{"formula": "Bi5Sb2O12", "sg": "C2/m", "xc": "r2SCAN meta-GGA", "R at λ = 450 nm [%]": 17, "R at λ = 550 nm [%]": 14, "R at λ = 633 nm [%]": 15, "R at λ = 650 nm [%]": 15}
{"formula": "AuGa5Rh6", "sg": "Cmmm", "xc": "r2SCAN meta-GGA", "R at λ = 450 nm [%]": 50, "R at λ = 550 nm [%]": 50, "R at λ = 633 nm [%]": 51, "R at λ = 650 nm [%]": 51}
{"formula": "Al2Hf6Rh", "sg": "P-62m", "xc": "r2SCAN meta-GGA", "R at λ = 450 nm [%]": 50, "R at λ = 550 nm [%]": 51, "R at λ = 633 nm [%]": 50, "R at λ = 650 nm [%]": 50}
{"formula": "AlPdPtY", "sg": "P-3m1", "xc": "r2SCAN meta-GGA", "R at λ = 450 nm [%]": 40, "R at λ = 550 nm [%]": 48, "R at λ = 633 nm [%]": 61, "R at λ = 650 nm [%]": 63}